First-principles data

According to DFT-r2SCAN, Cs<sub>2</sub>ZnRu(CN)<sub>6</sub> in Fm-3m has a number of electrons in occupied 2p states per C atom of 2.5, an occupied C 2p band centre relative to the VBM of -3.62 eV, a number of electrons in occupied 2p states per N atom of 3.8 and an occupied N 2p band centre relative to the VBM of -3.52 eV.
According to r²SCAN+rVV10, La<sub>6</sub>PtP<sub>2</sub>Se<sub>3</sub> in C2/m has an ω<sub>p</sub> of 2.19 eV, an rms band velocity at the Fermi level of 3.16 ×10⁵ m/s, a product of resistivity and mean free path of 35.9 ×10⁻¹⁶ Ω m², a minimum plasma energy ħω_p of 1.61 eV, a maximum plasma frequency of 2.50 eV and a best-axis ρλ of 28.9 ×10⁻¹⁶ Ω m².
At the DFT-r2SCAN level, ordered Sc<sub>3</sub>SiTe<sub>1.5</sub>Se<sub>0.5</sub> in C2/m shows an unscreened Drude plasma frequency ħω_p of 3.22 eV, a smallest principal Drude plasma energy ħω_p of 2.48 eV, a lowest plasmon energy of 16.66 eV, a solar absorptivity of the opaque material of 59 %, a luminous transmittance of a 10 nm thick film of 40 % and a width of the hyperbolic frequency range of 0.06 eV.
At the DFT-r2SCAN level, Cs<sub>6</sub>NpO<sub>6</sub> (cesium neptunium oxide) in R-3 shows a μ_0M_s of 0.036 T.